Simulation summary

Calculations on beta-NaFeO2-type lithium thioindate with an optimally tuned hybrid (PBE-based) yield a tuned share of exact exchange at short range of 31.3 % and a spread of the Wannier function that it's tuned on of 2.12 Å².

With an optimally tuned hybrid (PBE-based), we obtain for Li2CdSnS4 (Pmn21) a tuned share of exact exchange at short range of 34.1 % and a spread of the Wannier function that it's tuned on of 1.89 Å².

Calculations on vacancy-ordered double perovskite Rb2SnBr6 (Fm-3m) with an optimally tuned hybrid (PBE-based) yield a tuned share of exact exchange at short range of 41.2 % and a spread of the Wannier function that it's tuned on of 2.64 Å².

With an optimally tuned hybrid (PBE-based), we obtain for rhombohedral CsPF6 (cesium hexafluorophosphate) (R-3m) a tuned share of exact exchange at short range of 52.5 % and a spread of the Wannier function that it's tuned on of 3.24 Å².

With an optimally tuned hybrid (PBE-based), we obtain for monoclinic Li2SnS3 (C2/c) a tuned share of exact exchange at short range of 28.4 % and a spread of the Wannier function that it's tuned on of 1.95 Å².

Calculations on defect chalcopyrite cadmium thioaluminate (I-4) with an optimally tuned hybrid (PBE-based) yield a tuned share of exact exchange at short range of 35.1 % and a spread of the Wannier function that it's tuned on of 2.03 Å².

Calculations on rhombohedral Bi2CdTiO6 (R3) with an optimally tuned hybrid (PBE-based) yield a tuned share of exact exchange at short range of 18.4 % and a spread of the Wannier function that it's tuned on of 1.91 Å².

With an optimally tuned hybrid (PBE-based), we obtain for chalcopyrite silver aluminum selenide (I-42d) a tuned share of exact exchange at short range of 35.6 % and a spread of the Wannier function that it's tuned on of 2.39 Å².

With an optimally tuned hybrid (PBE-based), we obtain for monoclinic Cs2LaLuO4 (C2/m) a tuned share of exact exchange at short range of 23.3 % and a spread of the Wannier function that it's tuned on of 1.64 Å².

With an optimally tuned hybrid (PBE-based), we obtain for rhombohedral CsTl3F4 (R3m) a tuned share of exact exchange at short range of 35.2 % and a spread of the Wannier function that it's tuned on of 2.71 Å².

With an optimally tuned hybrid (PBE-based), we obtain for RbGaH2 (Cmcm) a tuned share of exact exchange at short range of 38.1 % and a spread of the Wannier function that it's tuned on of 5.14 Å².

With an optimally tuned hybrid (PBE-based), we obtain for orthorhombic ZnBe2N2 (Amm2) a tuned share of exact exchange at short range of 24.8 % and a spread of the Wannier function that it's tuned on of 1.30 Å².

With an optimally tuned hybrid (PBE-based), we obtain for tetragonal Rb3MgH5 (I4/mcm) a tuned share of exact exchange at short range of 43.9 % and a spread of the Wannier function that it's tuned on of 2.08 Å².

Calculations on orthorhombic Na2CdO2 (Pna21) with an optimally tuned hybrid (PBE-based) yield a tuned share of exact exchange at short range of 25.4 % and a spread of the Wannier function that it's tuned on of 1.14 Å².

Calculations on Rb2PH2 (Cm) with an optimally tuned hybrid (PBE-based) yield a tuned share of exact exchange at short range of 32.5 % and a spread of the Wannier function that it's tuned on of 3.75 Å².

With an optimally tuned hybrid (PBE-based), we obtain for K2NiF4-type rubidium tetrafluorozincate a tuned share of exact exchange at short range of 42.4 % and a spread of the Wannier function that it's tuned on of 0.87 Å².

Calculations on spinel magnesium indium selenide with an optimally tuned hybrid (PBE-based) yield a tuned share of exact exchange at short range of 28.5 % and a spread of the Wannier function that it's tuned on of 2.81 Å².

With an optimally tuned hybrid (PBE-based), we obtain for BaCdO2 (Pnma) a tuned share of exact exchange at short range of 21.9 % and a spread of the Wannier function that it's tuned on of 1.72 Å².

With an optimally tuned hybrid (PBE-based), we obtain for triclinic Tl2GeS3 (P-1) a tuned share of exact exchange at short range of 24.7 % and a spread of the Wannier function that it's tuned on of 2.52 Å².

Calculations on Cd2GeSe4 (I-4) with an optimally tuned hybrid (PBE-based) yield a tuned share of exact exchange at short range of 30.4 % and a spread of the Wannier function that it's tuned on of 2.88 Å².

With an optimally tuned hybrid (PBE-based), we obtain for tetragonal KLi2NbO4 (I-42m) a tuned share of exact exchange at short range of 26.3 % and a spread of the Wannier function that it's tuned on of 1.19 Å².

With an optimally tuned hybrid (PBE-based), we obtain for cubic NaIn2AlF6 (Fm-3m) a tuned share of exact exchange at short range of 60.2 % and a spread of the Wannier function that it's tuned on of 1.99 Å².

Calculations on trigonal yttrium oxysulfide with an optimally tuned hybrid (PBE-based) yield a tuned share of exact exchange at short range of 33.2 % and a spread of the Wannier function that it's tuned on of 2.15 Å².

Calculations on monoclinic WO2(TeO3) (C2) with an optimally tuned hybrid (PBE-based) yield a tuned share of exact exchange at short range of 21.2 % and a spread of the Wannier function that it's tuned on of 1.07 Å².

Calculations on rhombohedral NaSbF6 (sodium hexafluoroantimonate) (R-3) with an optimally tuned hybrid (PBE-based) yield a tuned share of exact exchange at short range of 47.6 % and a spread of the Wannier function that it's tuned on of 4.22 Å².

Calculations on tetragonal AcCuCl4 (I41/a) with an optimally tuned hybrid (PBE-based) yield a tuned share of exact exchange at short range of 34.0 % and a spread of the Wannier function that it's tuned on of 1.76 Å².

Calculations on tetragonal KMgBi (P4/nmm) with an optimally tuned hybrid (PBE-based) yield a tuned share of exact exchange at short range of 35.2 % and a spread of the Wannier function that it's tuned on of 3.83 Å².

Calculations on trigonal Cs2HfF6 (cesium hexafluorohafnate) (P-3m1) with an optimally tuned hybrid (PBE-based) yield a tuned share of exact exchange at short range of 42.5 % and a spread of the Wannier function that it's tuned on of 1.51 Å².

With an optimally tuned hybrid (PBE-based), we obtain for rhombohedral Cs3Sb2Cl9 (cesium antimony chloride) (R3m) a tuned share of exact exchange at short range of 36.1 % and a spread of the Wannier function that it's tuned on of 1.69 Å².

Calculations on trigonal Na2ZrF6 (sodium hexafluorozirconate) (P-31m) with an optimally tuned hybrid (PBE-based) yield a tuned share of exact exchange at short range of 44.9 % and a spread of the Wannier function that it's tuned on of 0.60 Å².

Calculations on hexagonal LiSrP (P63/mmc) with an optimally tuned hybrid (PBE-based) yield a tuned share of exact exchange at short range of 26.6 % and a spread of the Wannier function that it's tuned on of 3.29 Å².

Calculations on orthorhombic LaLuSe3 (Cmcm) with an optimally tuned hybrid (PBE-based) yield a tuned share of exact exchange at short range of 32.4 % and a spread of the Wannier function that it's tuned on of 2.86 Å².